DFT results

amorphous In-Ga-Zn oxide (In:Ga:Zn = 10:1:1), defect-free, quenched sample 1 by HSE06 ΔSCF on r2SCAN geometries (remark: such values missed their lab check; a learned potential made the glass) → change in the mean O 1s − In 3d binding energy difference relative to crystalline In2O3 -0.06 eV, change in mean [BE(O 1s) − BE(Ga 2p)] vs. crystalline β-Ga2O3 -0.48 eV, change in the mean O 1s − Zn 2p binding energy difference relative to crystalline ZnO -0.49 eV
InP (F-43m) with Si on 3.12% of the In sites (6.1×10²⁰ cm⁻³), periodic array of neutral dopants, at the undoped r2SCAN+rVV10 lattice, no spin-orbit coupling by HSE06 on r2SCAN geometries (remark: this method missed its lab check) → calculated electron-induced band gap change in the pristine host (jellium model, equal carrier density) -0.034 eV
the gas-phase ion-pair formation e⁻ + InMe(NHMe) → InMe⁻ + NHMe⁺ (rearranged) + e⁻ by r2SCAN-D4//ωB97X-D3(BJ) (remark: not checked against measurements) → thermochemical threshold at 0 K 7.21 eV
Ni(CH2CHCH2)Cp adsorbed on Si-terminated NiSi2(111) by optB88-vdW//rev-vdW-DF2 (remark: the same calculation in rev-vdW-DF2 missed its lab check) → formation energy (against Ni(CH2CHCH2)Cp(g)) -1.84 eV, formation energy relative to Ni(s), CH4(g) and H2(g) 7.96 eV
InGaZnO4 (amorphous, low density, 4.75 g/cm³), In atom (bonded to 5 O; 3.79 Å from the defect) at an O vacancy holding two H (charge 0; as two H on metals; the missing O was bonded to 2 In, 1 Ga and 1 Zn; nearest metals Zn at 2.0 Å, Ga at 2.4 Å, In at 2.5 Å, In at 2.5 Å and Ga at 3.3 Å) by HSE06 on r2SCAN geometries (remark: such values missed their lab check, which had only other elements; a learned potential made the glass) → ¹¹⁵In quadrupolar coupling constant C_Q 357 MHz
isolated neutral Y–Zr diatomic system, lowest-lying state found, measured from the free-atom dissociation limit by scalar-relativistic PBE0 (remark: not checked against measurements) → interaction energy at a separation of 0.7 Å 771.3 eV, interaction energy at a separation of 0.8 Å 485.9 eV, interaction energy at a separation of 0.9 Å 311.4 eV, interaction energy at a separation of 1 Å 200.7 eV, interaction energy at a separation of 1.1 Å 130.4 eV, interaction energy at a separation of 1.2 Å 84.33 eV
gaseous AlBr3(SMe2), name: tribromo(dimethyl sulfide)aluminium by ωB97M-V//ωB97X-D3(BJ) (remark: not checked against measurements; spin-contaminated) → VDE of the anionic complex of weakly interacting fragments 4.96 eV
amorphous In-Ga oxide (In:Ga = 1:2), O atom (bonded to 1 In and 2 Ga; 2.59 Å from the defect) at an O vacancy holding two H (charge 0; as two H on metals; the missing O was bonded to 4 Ga; nearest metals Ga at 1.6 Å, Ga at 2.1 Å, Ga at 2.3 Å, Ga at 2.3 Å and Ga at 3.2 Å) by r²SCAN (remark: such values missed their lab check; a learned potential made the glass) → ¹⁷O quadrupole coupling C_Q (eQV_zz/h) 4.78 MHz, asymmetry η_Q of the quadrupole coupling tensor 0.37
amorphous SiO2 with 4.1 OH per nm², reaction AcOH → OAc* + H* (by O-H scission, opening one of the surface's Si-O bonds; AcOH = acetic acid), 1.45 nm² cell, gas at 10 Pa by transition-state theory on rev-vdW-DF2//r2SCAN+rVV10 (remark: this method missed its lab check on sticking probabilities; a lower path may exist; one patch of a glass that a learned potential made; the product can fall back, so it assumes a further step that takes 1 s; the slab has a lower form; with estimated vibrations) → log10 of the site-normalised net rate (s⁻¹) at 150 °C, parallel reactions not considered -7.0, log10 of the site-normalised net rate (s⁻¹) at 250 °C, parallel reactions not considered -8.2, log10 of the site-normalised net rate (s⁻¹) at 350 °C, parallel reactions not considered -9.2, log10 of the site-normalised net rate (s⁻¹) at 450 °C, parallel reactions not considered -9.9
aqueous cleavage of the Ge-H bond of GeH(GeH3)2-H (a cluster model of germanium) by HF with HCl, with 3 extra waters treated explicitly, 1 mol L⁻¹ preassembled etchant, direct pathway involving no adduct by LC-ωPBE-D3(BJ)/SMD//B3LYP-D4 (remark: this method missed its lab check; the change with temperature is unreliable; ωB97M-V's barriers for Ge and SiGe are far above those from measured etch rates) → base-10 logarithm of the per-bond Eyring rate in s⁻¹ at 80 °C and a pre-associated etchant concentration of 1 mol L⁻¹ -7.2
a-InZnO (In:Zn = 1:1), O atom (bonded to 2 In and 1 Zn; 3.70 Å from the defect) at interstitial H (charge -1; as H on metal; nearest metals Zn at 1.7 Å, Zn at 1.8 Å, In at 2.8 Å, Zn at 2.9 Å and Zn at 3.1 Å) by HSE06 on r2SCAN geometries (remark: such values missed their lab check; a learned potential made the glass; usually not the lowest form at this charge) → ¹⁷O quadrupole coupling C_Q (eQV_zz/h) 4.79 MHz
Ir(CH2CHCH2)(CO) adsorbed on Al/Ir-terminated IrAl(110) by rev-vdW-DF2 → net charge of the adsorbed species by Bader analysis -0.86 e, ΔWF on adsorption, 1.02 nm² per adsorbate -0.50 eV, highest adsorbate normal-mode frequency (harmonic approximation) 3121 1/cm
substitutional Mg on the Al site at the 180° domain wall lying in the (10-10) plane of wurtzite AlN, zigzag inversion domain wall IDB*, defect charge -1, one defect in every 93 Å² of wall plane, wall held planar throughout its motion by PBEsol on r2SCAN+rVV10 geometries (remark: not checked against measurements) → barrier to domain-wall motion in the defect-free reference, same wall area 2.868 eV
3-layer stack of InSe in AbbA BccB AbbA stacking, stacking order: bottom → top, anions: uppercase by rev-vdW-DF2 (remark: not checked against measurements) → vdW gap d_vdW between layers 1 and 2 from the bottom (atomic plane to atomic plane) 3.007 Å, vdW gap d_vdW between layers 2 and 3 from the bottom (atomic plane to atomic plane) 3.007 Å
surface reaction Ta(NH)F4(ads) → Ta(HF)NF3(ads) on N-terminated ε-TaN(10-11) by optB88-vdW//rev-vdW-DF2 (remark: the same calculation in rev-vdW-DF2 missed its lab check) → E_TS − E_IS, with the adsorbed reactant as initial state 1.64 eV
O on N's site in a stack of monoclinic HfO2(010) between TiN(001) electrodes with 7.5 more O per nm², in the electrode's outer plane at interface 1, at a site bonded to 5 Ti, 9.4×10¹³ per cm² by HSE06 (remark: one site in one model) → net atomic charge of O from Bader analysis -1.35 e